Calculated properties

Zn2SiO4-III (space group Pnma), interstitial H, in the growth that favours it most / r²SCAN with HSE06 band edges / formation energy for E_F in the middle of the band gap 0.40 eV
monoclinic ZrO2 (space group P21/c), La on Zr's site next to interstitial F / HSE06 (remark: La_Zr–F_i(+1) can rearrange into a lower defect; the host may rearrange around La_Zr–F_i(+1); a lower state of La_Zr–F_i(+1) may be missing) / total magnetic moment in charge state +1 1 μB
A-site-ordered perovskite BaLaCo2O6 (space group P4/mmm), neutral Ba vacancy, Ba-rich / r²SCAN+U / defect formation energy 8.63 eV
Cu2CdGeTe2S2 (space group C2), H interstitial (H_i) / r²SCAN with HSE06 band edges / charge-state transition level (+/0) referenced to the VBM 0.91 eV / charge-state transition level (+/0) under the CBM 0.13 eV
cubic AlSb, Sb antisite on the Al site (SbAl), at the chemical potential limit most favorable to the defect / r²SCAN+rVV10 with HSE06 band edges / formation energy E_f of the defect with charge -4 for a Fermi level at the top of the valence band 9.12 eV
Ag2InSnS4(010) (space group Pmn2_1), 2 S termination above 2 Ag / r²SCAN+rVV10 / surface relaxation Δz of the outer S atoms (relative to the slab center, outward positive) 0.10 angstrom
VMo2O6 (space group P42/mnm), (110) surface, ending in O over 2 O / r2SCAN / electron work function 5.14 eV
SrCoRuO6(10-11) (space group P312), half a plane of O termination above Co, from the bulk band edges / HSE06 / CBM depth below vacuum 5.16 eV